Simulation summary

NiIrRu₂ (#156) by PBEsol -> incompressibility 321 GPa
Al₃CuCo (#156) by PBEsol -> incompressibility 134 GPa
HfSiC₂ (#115), (001) in-plane biaxial strain of -0.75% by PBEsol -> incompressibility 182 GPa
AlPtNi (#107) by PBEsol -> incompressibility 207 GPa
rocksalt strontium sulfide (#225) by LDA -> incompressibility 59 GPa [lab value: bulk modulus = 58 GPa]
rocksalt rubidium fluoride by PBEsol -> incompressibility 29 GPa [lab value: bulk modulus = 26.2 GPa (rocksalt, 293 K)]
AlCuTi (#107) by PBEsol -> incompressibility 134 GPa
Al₂TaTi (#123) by PET-OMAD-S (machine-learned potential) -> incompressibility 130 GPa
Hf2TaC2N (P-3m1) by PBEsol -> incompressibility 293 GPa
Cs4ClF3 (Pm-3m) by PBEsol -> incompressibility 20 GPa
barium sulfide (BaS) (#225), cell parameters taken from SrS by PBEsol -> incompressibility 99 GPa [lab value: unstrained BaS (6-coordinated): bulk modulus = 55.1 GPa]
ZnCdO₂ (#160) by PBEsol -> incompressibility 117 GPa
KAgF4 (I4/mcm) by PBEsol -> incompressibility 26 GPa
NiMgAs (#216) by LDA -> incompressibility 112 GPa
BiAgBa (#194) by PET-OMAD-S (machine-learned potential) -> incompressibility 36 GPa
NiRuHfSi₂ (#119) by PET-OMAD-S (machine-learned potential) -> incompressibility 190 GPa